- Ca2RuO4 (P21/c): r2SCAN bulk modulus 139 GPa
- wurtzite AlSb (P63mc): r2SCAN+rVV10 bulk modulus 57 GPa [observed: AlSb (phase not stated): bulk modulus 59.3 GPa (298 K, cubic, from single-crystal elastic constants)]
- LaSe2 (P21/c): r2SCAN bulk modulus 65 GPa
- CaAl2Ge2O8 (P-3): r2SCAN bulk modulus 100 GPa
- ScAlO3 perovskite (Pnma): r2SCAN+rVV10 bulk modulus 233 GPa [observed: bulk modulus 232 GPa (orthorhombic perovskite, 298 K)]
- rhombohedral Nb2Ta2C3 (R-3m): r2SCAN bulk modulus 281 GPa
- monoclinic TiAl4O8 (C2/m): r2SCAN bulk modulus 186 GPa
- monoclinic ZrY2N3 (C2/m): r2SCAN bulk modulus 200 GPa
- cubic Zn3TcZr4 (Im-3m): r2SCAN bulk modulus 130 GPa
- monoclinic FeCoS4 (P21/c): r2SCAN bulk modulus 130 GPa
- chalcopyrite CuTlS2 (I-42d): r2SCAN bulk modulus 64 GPa
- Ti6InBi (Amm2): PBEsol bulk modulus 116 GPa
- Ac2Hg5 (Cmcm): r2SCAN bulk modulus 53 GPa
- rhombohedral ZrCa4O6 (R-3c): r2SCAN bulk modulus 96 GPa
- orthorhombic BaSi (Cmcm): r2SCAN+rVV10 bulk modulus 37 GPa
- TiNb3Al2C2 (P3m1): r2SCAN bulk modulus 177 GPa
- tetragonal ZnPd5Se (P4/mmm): r2SCAN bulk modulus 152 GPa
- triclinic AgRbPS3 (P-1): r2SCAN bulk modulus 14 GPa
- hexagonal VGe2 (P6222): r2SCAN bulk modulus 145 GPa
- tetragonal In5Hf2 (P4/mbm): r2SCAN bulk modulus 82 GPa
- cubic Tc2TaTi (Fm-3m): r2SCAN bulk modulus 244 GPa
- hexagonal GaLuO3 (P63cm): r2SCAN+rVV10 bulk modulus 189 GPa
- Mg2Ir2Ge (Immm): PBEsol bulk modulus 130 GPa
- tetragonal Sn2Te3 (P4/nmm): r2SCAN+rVV10 bulk modulus 46 GPa